DFT results

TiAlN2 (space group I41/amd), interstitial chlorine atom, Cl replaces N and the displaced N goes off-lattice (lowest-energy site), neighbours 3 Al/3 Ti/5 N | r²SCAN | vibrational energy ħω of Cl in the fixed host (lowest of three modes) 38 meV | vibrational energy ħω of Cl in the fixed host (middle of three modes) 42 meV | vibrational energy ħω of Cl in the fixed host (highest of three modes) 50 meV